crystal; symmetry; case; theory; lowest optical phonon at the zone centre (negative if imaginary) [cm⁻¹]
CaAuLi; Imm2; at 1.5 GPa; DFT-PBEsol; 53.80